r2SCAN molecular dynamics gives the recoil ejection of OH from the surface of α-cristobalite SiO2(101) with 4.9 F per nm², further modified by adding HF (0.6 per nm²) (8.219 eV of recoil energy imparted along the outward normal to the entire OH moiety, attached via 1 O–Si bond with its O lying 0.61 Å beneath the topmost atom, 1.63 nm² simulation cell, 0 K, single run) a magnetic moment enclosed by the atom-centred spheres of the OH at a simulation time of 95.81 fs of 0.77 Bohr magnetons and a magnetic moment enclosed by the atom-centred spheres of the OH at a simulation time of 122.81 fs of 0.78 Bohr magnetons.